Calculated properties

When Ru$_{3}$Co (P-6m2) ((0001) biaxial strain, ε = +2%) is calculated with LDA, the DOS near E$_{F}$ (about ±0.2 eV) is 1.274 states/eV per atom and the mean Fermi speed is 3.434 10⁵ m/s.
We ran PBEsol on Ag$_{2}$In$_{3}$ (C2/m) (remark: doubtful: the k-mesh, or the interpolation on it, may be too coarse) and found that its largest In–ligand distance in the first coordination shell is 3.295 angstrom.